{"compound": "hydroxylated α-cristobalite SiO2(101) with 4.9 single silanols per nm²", "system": "reaction O-SiMe3* + WF6 → O-WF5* + SiMe3F (inhibitor's displacement; following O-H* + SiMe3(NMe2) → O-SiMe3* + HNMe2; the grafted Si is bonded to one O of the surface), 1.63 nm² supercell", "method": "transition-state theory on rev-vdW-DF2//r2SCAN+rVV10", "remark": "not checked against measurements; a higher saddle may lie on the way", "log10 of the rate constant in s⁻¹ from the adsorbed state at 300 °C": -7.7, "log10 of the rate constant in s⁻¹ from the adsorbed state at 400 °C": -5.2}
{"compound": "hydrogen-terminated silicon (110) with one Si-H bond per top-layer atom", "system": "etch step (*Si)(*SiH)SiCl2 → the surface without it + SiCl2(g) (SiCl2 leaving; once the site has reacted with 1 HCl), cell area 1.25 nm²", "method": "transition-state theory on r2SCAN+rVV10", "remark": "this method missed its lab check on barriers", "log₁₀[k(25 °C)/s⁻¹] for the barrier-crossing step": -13.2, "log₁₀[k(250 °C)/s⁻¹] for the barrier-crossing step": -1.5, "log₁₀[k(600 °C)/s⁻¹] for the barrier-crossing step": 4.7}
{"compound": "hydrogen-passivated silicon (001) surface with 2×1 periodicity", "system": "reaction SnH4(g) + H* → SnH3* + H2(g) (exchange with a surface group; the two bonds swap partners) at a surface Ge atom next to Ge, 2.36 nm² supercell", "method": "transition-state theory on HSE06-D3(BJ)//r2SCAN+rVV10", "remark": "not checked against measurements", "log10 of the rate constant in s⁻¹ from the adsorbed state at 800 °C": 3.8}